Computed values

Compound & System & Method & Remark & Nuclear quadrupole interaction constant C_Q(¹¹⁵In) [MHz] \\
\hline
amorphous InGaZnO₄ with a low mass density of 4.75 g cm⁻³ & In atom (bonded to 6 O; 2.02 Å from the defect) at an O vacancy (charge +2; the missing O was bonded to 1 In and 3 Zn; nearest metals In at 2.0 Å, Zn at 2.0 Å, Zn at 2.3 Å, Zn at 3.1 Å and Zn at 3.2 Å) & LAK on r²SCAN geometries & such values missed their lab check, which had only other elements; a learned potential made the glass & 208 \\